DFT results

We ran r²SCAN+rVV10 on the etch step (*CH2)SiF2(CH3) + HF(g) + NH3(g) → *CH3 + NH3(g) + SiF3(CH3)(g) (HF breaking the last Si-C back bond, with NH3 as the proton's relay) on α-cristobalite SiO2(101) with 4.9 single silanols per nm² (1.63 nm² cell) (remark: the saddle covers only a later part of the step) and found that its zero-point correction to the barrier measured from the separated reactants is 0.13 eV. When magnesium- and silicon-codoped wurtzite AlN, with 8.33% and 8.33% of cation sites occupied, respectively (film orientation (0001), +2% biaxial strain, single quasi-random Al40Mg4Si4N48 supercell, mono-domain) is calculated with r²SCAN+rVV10, the clamped-ion contribution to the piezoelectric constant e33 is -0.31 C m⁻², the e33 (internal-strain contribution) is 2.22 C m⁻² and the clamped-ion elastic modulus C33 is 432 GPa. We ran RPBE//rev-vdW-DF2 on the dissociation of adsorbed SiH4 into adsorbed SiH3 and H on Cl-precovered Mo(110) (8.9 Cl atoms per nm²) (periodic surface cell of 1.12 square nanometres) (remark: not checked against measurements; an adsorbed state may be short-lived; it may split as it lands; the layer rearranges into a higher form than its reference, and a lower one may exist) and found that its reaction energy for separately adsorbed reactants and products is 1.11 eV. When wurtzite Al0.67Sc0.33N with 16.7% Y on the cation sublattice (stress-free, single Al24Sc16Y8N48 special quasirandom structure, collective polarization reversal through the hexagonal-BN-like intermediate) is calculated with r2SCAN meta-GGA (remark: not checked against measurements), the ferroelectric switching barrier is 97.8 meV per formula unit and the energy offset of the reversed-polarization state from the starting state, without dopant migration is -0.8 meV per formula unit. We ran HSE06 on r²SCAN geometries on an O vacancy (charge +1; the missing O was bonded to 3 In and 1 Zn; nearest metals In at 2.3 Å, In at 2.4 Å, Zn at 2.5 Å, In at 2.8 Å and Ga at 3.0 Å) in amorphous In-Ga-Zn-O (In:Ga:Zn = 2:1:3) (remark: not checked against measurements; a learned potential made the glass; this form is never the stable one in HSE06) and found that its RMS field spread σB of the whole In, Ga and H EPR hyperfine pattern about its center of gravity is 525.2 mT, its standard deviation of the full EPR spectrum due to In, Ga and H hyperfine splittings excluding the largest-contributing nucleus is 3.7 mT and its spin delocalization (participation ratio, fraction of the ~160-atom cell) is 0.034. We ran transition-state theory on rev-vdW-DF2//r²SCAN+rVV10 on methoxo(methyl)bis(methylcyclopentadienyl)hafnium adsorbed on amorphous MoO3 with 4.1 OH per nm² (a model of molybdenum's native oxide) (1.46 nm² cell, gas at 10 Pa) (remark: not checked against measurements; a lower, reacted state exists; an electron probably moves on adsorption; one patch of a glass that a learned potential made) and found that its base-10 logarithm of the equilibrium fractional coverage of the intact adsorbate at 250 °C, without reactions is -6.9. When Mo on Si's site in 4H-SiC in P63mc (on the quasi-cubic site of Si, net spin 2 μB at charge 0 and 3 μB at charge -1) is calculated with DD-r²SCAN (remark: the spin is unsure), the mass-weighted structural difference ΔQ = (Σ mi ΔR_i²)^½ between charge states 0 and -1 is 0.79 amu^½ Å and the largest single-atom relaxation between charge states 0 and -1 is 0.06 Å. We ran B3LYP-D4/C-PCM on the first transition state in the aqueous cleavage of the Si-O bond of Si(OH)3-OAl(OH)3⁻ (a cluster model of a silicate of Al) by water (3 further explicit waters, in pure water, associative path; at this point: Si-O forms and 2 H transfers) and found that its Si-O bond distance (bond to the leaving group) is 1.686 Å, its imaginary frequency (absolute value) is 174 1/cm, its length of the forming Si–O bond is 1.836 Å and its angle between the incoming and leaving groups at the reaction center is 90 °.